PbBiMnO6 in No. 163 by r2SCAN meta-GGA => states at Fermi level with spin-orbit coupling 0.24 per eV per atom
Ti2WGe2 in P4/mbm by r2SCAN meta-GGA => states at Fermi level with spin-orbit coupling 0.27 per eV per atom
Hf4Ta2Zn3C3 in No. 15 by r2SCAN meta-GGA => states at Fermi level with spin-orbit coupling 0.34 per eV per atom, cohesive energy with spin-orbit coupling 6.14 eV/atom
Cu2HfGa in No. 225 by r2SCAN meta-GGA => states at Fermi level with spin-orbit coupling 0.27 per eV per atom
Hf3NiIr2Zn2Al in No. 38 by r2SCAN meta-GGA => states at Fermi level with spin-orbit coupling 0.53 per eV per atom, cohesive energy with spin-orbit coupling 5.40 eV/atom
Ca2FePtO6 in C2/m by r2SCAN+U => states at Fermi level with spin-orbit coupling 0.48 per eV per atom
Co4Ni4Pt in No. 139 by r2SCAN meta-GGA => states at Fermi level with spin-orbit coupling 0.80 per eV per atom, cohesive energy with spin-orbit coupling 4.70 eV/atom
ScTi2Sn in Cmcm by r2SCAN meta-GGA => states at Fermi level with spin-orbit coupling 0.63 per eV per atom
BiZrS2 in R-3m by r2SCAN meta-GGA => states at Fermi level with spin-orbit coupling 0.45 per eV per atom
AgSn2GeSe4 in P2/m by r2SCAN meta-GGA => states at Fermi level with spin-orbit coupling 0.29 per eV per atom
La2Au3 in I4/mmm by r2SCAN meta-GGA => states at Fermi level with spin-orbit coupling 0.59 per eV per atom
Mg4ZnSn in R-3m by r2SCAN meta-GGA => states at Fermi level with spin-orbit coupling 0.38 per eV per atom
YSc3Ir2 in No. 26 by r2SCAN meta-GGA => states at Fermi level with spin-orbit coupling 0.81 per eV per atom, cohesive energy with spin-orbit coupling 5.64 eV/atom
Y4RuPt in No. 15 by r2SCAN meta-GGA => states at Fermi level with spin-orbit coupling 0.95 per eV per atom, cohesive energy with spin-orbit coupling 5.23 eV/atom
Ba3HfP3 in No. 14 by r2SCAN+rVV10 => states at Fermi level with spin-orbit coupling 0.26 per eV per atom
Rh2Pd2Pt in No. 63 by r2SCAN meta-GGA => states at Fermi level with spin-orbit coupling 1.47 per eV per atom